First-principles data

When the reaction NMe2* + H* → HNMe2 (ligand's removal by adsorbed hydrogen; following HNMe2 → NMe2* + H*) on Ta(110) clean surface (in-plane supercell area 1.23 nm²) is calculated with rev-vdW-DF2//r2SCAN+rVV10 (remark: not checked against measurements), the Ea is 1.76 eV, the energy barrier of the reverse surface reaction, from adsorbed products is 0.69 eV and the overall activation energy, largest rise from any state to a later one, with desorption included is 2.30 eV.

We ran HSE06-D3(BJ)//r2SCAN+rVV10 on the etch step (*Ge)(*GeH)2GeH + HBr(g) → (*GeH)2GeHBr + *GeH (HBr breaking the Ge-Ge back bond) on H-Ge(110) surface with each top Ge atom singly terminated (A_cell = 1.36 nm²) (remark: r2SCAN+rVV10 missed its lab check on barriers) and found that its reaction barrier measured from the adsorbed initial state is 2.02 eV, its ETS (relative to separated reactants) is 1.80 eV, its reverse barrier height is 2.03 eV and its overall activation barrier ΔE‡ (largest uphill difference between any state and a subsequent one) is 2.02 eV.